We ran revPBE on ordered CdSe₀.₅Te₀.₅ [R3m, #160] (remark: doubtful: it includes the strain energy of another functional's geometry) and found that its heat of formation is -0.52 eV/atom.
When BaSrPt2O6 [P-6m2] is calculated with optB88-vdW, the hole effective mass (harmonic mean over directions) is 1.822 m₀.
We ran DFT (PBE) on ordered Cd₀.₅Mg₀.₅Te [P3m1, #156] and found that its Voigt–Reuss–Hill shear modulus is 12.43 GPa, its aggregate Young's modulus Y (VRH) is 33.30 GPa, its elastic constant C11 is 52.53 GPa, its elastic constant C12 is 28.22 GPa and its elastic constant C13 is 22.75 GPa.
When ordered InP₀.₅As₀.₅ [F4̄3m, #216] is calculated with GFN1-xTB (tight binding), the mean atomic volume is 27.2 Å3/atom.